Simulation summary

Crystal; Space group; Method; Result; measured
CoTi2Te5 (cobalt titanium telluride); No. 164; r2SCAN+rVV10; ΔE vs. competing phases 20 meV per atom; -
Ru2WO6 (ruthenium tungsten oxide); No. 141; r²SCAN; enthalpy of formation -1.34 eV per atom; -
Ag4WO5; C2/m; HSE06; enthalpy of formation -0.85 eV per atom; -
CsPaSe3 (cesium protactinium selenide); No. 63; HSEsol; calculated band gap Eg 2.14 eV; -
Al3 Mo1 O10 Si2; No. 6; r²SCAN; total magnetic moment per atom 0.00 μB/atom; -
LiBa2BiO; P4/mmm; r2SCAN+rVV10; atomic volume 27.7 A^3/atom; -
KNaTiF6 (potassium sodium titanium fluoride); No. 129; r²SCAN; atomic volume 15.8 A^3/atom; -
Cr2 Ge1 O5; No. 141; r2SCAN+U; "site magnetic moment (max.) 2.42 μB; magnetisation μ0M 0.00 T; lowest energy among non-FM spin configurations, referenced to FM -47 meV per magnetic atom"; -
Al3RhO6 (aluminum rhodium oxide); No. 14; r2SCAN+rVV10; enthalpy of formation -2.72 eV per atom; -
SnO2 (tin oxide); No. 162; r2SCAN+U+rVV10; ρ_calc 7.09 g/cm3; SnO2 (tetragonal, P42/mnm): density = 7 g/cm³
Al2VO4 (aluminum vanadium oxide); No. 164; r2SCAN+U; atomic volume 9.7 A^3/atom; -
BaSrAlTaO6; F-43m; HSE06; total magnetic moment per atom 0.00 μB/atom; -
YNiCoO4; Pnma; r2SCAN+U; ρ_calc 5.21 g/cm3; -
Li4RhBeH4 (lithium rhodium beryllium hydride); No. 99; r²SCAN; mass of H2 liberated in step 1 per unit mass of starting material 0.35 %; -
Bi6 Br6 Ni1 O12 Sr5; No. 38; r2SCAN+rVV10; total magnetic moment per atom 0.00 μB/atom; -
intermetallic ScFePt2; No. 139; r²SCAN; "site magnetic moment (max.) 3.14 μB; magnetisation μ0M 0.58 T; abs(P(EF)) 42 %; lowest energy among non-FM spin configurations, referenced to FM 80 meV per magnetic atom"; -
Fe9 Mg3 N1 O15; No. 160; HSE06; enthalpy of formation -1.86 eV per atom; -
B2PS; P-3m1; r2SCAN+rVV10; "ρ_calc 2.75 g/cm3; ΔE vs. competing phases 73 meV per atom; cohesive energy Ec 5.23 eV per atom"; -
Cr1 Fe4 Mn3 Ti3 Zr1 (10-2) surface; No. 6; r²SCAN; surface energy per unit area 2.36 J m⁻²; -
V6CoP (vanadium cobalt phosphide); No. 200; r²SCAN; bulk modulus 211 GPa; -
Sc2AlN3 (scandium aluminum nitride); No. 36; r²SCAN; calculated minimum direct energy gap 0.49 eV; -
Zr2Cr3Si5 (zirconium chromium silicide); No. 72; r²SCAN; "ρ_calc 5.43 g/cm3; ΔE vs. competing phases 144 meV per atom; cohesive energy Ec 4.91 eV per atom; electronic density of states at the Fermi level N(EF) 0.29 per eV per atom"; -
As2 Cu11 O16; No. 2; r2SCANh; calculated band gap Eg 1.33 eV; -
Cu3MgO4 (copper magnesium oxide); No. 218; r2SCAN+U; enthalpy of formation -1.30 eV per atom; -